formula, case, method, remark, result
stack of 6 WS₂ monolayers in AbA CaC AbA BcB AbA BcB order, "stacking written from the bottom layer up, anion sites capitalized", DFT-LDA, not checked against measurements, mean electrostatic potential at layer 2's atoms minus layer 1's (from the bottom) 90.9 mV; mean electrostatic potential at layer 3's atoms minus layer 2's (from the bottom) -78.2 mV; mean electrostatic potential at layer 4's atoms minus layer 3's (from the bottom) -77.2 mV; mean electrostatic potential at layer 5's atoms minus layer 4's (from the bottom) 77.0 mV; mean electrostatic potential at layer 6's atoms minus layer 5's (from the bottom) -90.9 mV
"stack of α-In2Se3 (fourfold side up), α-In2Se3 (fourfold side down) and α-In2Se3 (fourfold side down) (bottom to top) in AcBbA CaAbC BcCaB stacking", "stacking written from the bottom layer up, anion sites capitalized", DFT-LDA, "not checked against measurements; rough, as the gap is nearly or fully closed", mean electrostatic potential at layer 2's atoms minus layer 1's (from the bottom) 176.4 mV; mean electrostatic potential at layer 3's atoms minus layer 2's (from the bottom) -872.9 mV
"GaSe, 4 layers, AbbA CaaC BccB CbbC stacking order", "stacking written from the bottom layer up, anion sites capitalized", r2SCAN+rVV10, not checked against measurements, mean electrostatic potential at layer 2's atoms minus layer 1's (from the bottom) 25.4 mV; electron transfer upward from layer 1 to layer 2 -0.70 ×10¹² cm⁻²; mean electrostatic potential at layer 3's atoms minus layer 2's (from the bottom) 18.1 mV; electron transfer upward from layer 2 to layer 3 -0.64 ×10¹² cm⁻²; mean electrostatic potential at layer 4's atoms minus layer 3's (from the bottom) -7.9 mV; electron transfer upward from layer 3 to layer 4 0.06 ×10¹² cm⁻²
AbbA–CaaC–AccA–CaaC-stacked 4L GaS, "stacking written from the bottom layer up, anion sites capitalized", r2SCAN+rVV10, not checked against measurements, mean electrostatic potential at layer 2's atoms minus layer 1's (from the bottom) 17.1 mV; electron transfer upward from layer 1 to layer 2 -0.55 ×10¹² cm⁻²; mean electrostatic potential at layer 3's atoms minus layer 2's (from the bottom) 0.1 mV; electron transfer upward from layer 2 to layer 3 0.00 ×10¹² cm⁻²; mean electrostatic potential at layer 4's atoms minus layer 3's (from the bottom) -6.7 mV; electron transfer upward from layer 3 to layer 4 0.03 ×10¹² cm⁻²